Sc2MnAl3 in R-3m, no. 166 was studied in DFT-r2SCAN, where its quadrupole coupling size (Mn) equals 6.71 MHz, its highest NQR line (Mn) equals 1.97 MHz, its field gradient Vzz (Al) equals -1.90 ×10²¹ V/m², its field gradient's asymmetry (Al) equals 0.05, its quadrupole coupling size (Al) equals 6.75 MHz and its highest NQR line (Al) equals 2.02 MHz. nickel disulfide in P2_1/c, no. 14 was studied in r2SCAN+rVV10, where its quadrupole coupling size (S) equals 31.1 MHz and its highest NQR line (S) equals 16.1 MHz. Within DFT-r2SCAN, BaLaAgSi3 in Fmmm, no. 69 is found to have a quadrupole coupling size (La) of 7.13 MHz, a highest NQR line (La) of 1.53 MHz, a field gradient Vzz (Ag) of 16.2 ×10²¹ V/m² and a field gradient's asymmetry (Ag) of 0.12. Within DFT-r2SCAN, Rb2K5Au5O2 in Immm is found to have a quadrupole coupling size (O) of 6.80 MHz and a highest NQR line (O) of 2.03 MHz. Within r2SCAN+rVV10, CsPOS2 in Immm, no. 71 is found to have a quadrupole coupling size (S) of 29.8 MHz and a highest NQR line (S) of 15.1 MHz. ScZrCu in C2/m, no. 12 was studied in DFT-r2SCAN, where its quadrupole coupling size (Zr) equals 13.4 MHz, its highest NQR line (Zr) equals 4.02 MHz, its field gradient Vzz (Cu) equals -2.51 ×10²¹ V/m², its field gradient's asymmetry (Cu) equals 0.28, its quadrupole coupling size (Cu) equals 13.3 MHz and its highest NQR line (Cu) equals 6.75 MHz. Within r2SCAN+rVV10, BaCaMgSbAs in Cmc21 is found to have a quadrupole coupling size (Ca) of 1.47 MHz, a highest NQR line (Ca) of 0.301 MHz, a field gradient Vzz (Mg) of 0.78 ×10²¹ V/m², a field gradient's asymmetry (Mg) of 0.48, a quadrupole coupling size (Mg) of 3.75 MHz and a highest NQR line (Mg) of 1.08 MHz. Within DFT-r2SCAN, MgGeB2O6 in C2/c, no. 15 is found to have a quadrupole coupling size (Ge) of 70.5 MHz, a highest NQR line (Ge) of 11.7 MHz, a field gradient Vzz (B) of 0.77 ×10²¹ V/m², a field gradient's asymmetry (B) of 0.84, a quadrupole coupling size (B) of 0.751 MHz and a highest NQR line (B) of 0.417 MHz. HfCrGe in I4/mmm, no. 139 was studied in DFT-r2SCAN, where its quadrupole coupling size (Cr) equals 5.40 MHz, its highest NQR line (Cr) equals 2.72 MHz, its field gradient Vzz (Ge) equals 2.36 ×10²¹ V/m², its field gradient's asymmetry (Ge) equals 0.00, its quadrupole coupling size (Ge) equals 11.2 MHz and its highest NQR line (Ge) equals 1.86 MHz. PdCuAl3 in Cmc2_1, no. 36 was studied in DFT-r2SCAN, where its quadrupole coupling size (Cu) equals 3.89 MHz and its highest NQR line (Cu) equals 1.96 MHz. K4OI2 in I4/mmm, no. 139 was studied in r2SCAN+rVV10, where its quadrupole coupling size (I) equals 32.3 MHz and its highest NQR line (I) equals 9.68 MHz. Sr2Pd4CuGe3 in P-4m2, no. 115 was studied in DFT-r2SCAN, where its quadrupole coupling size (Cu) equals 10.6 MHz and its highest NQR line (Cu) equals 5.31 MHz.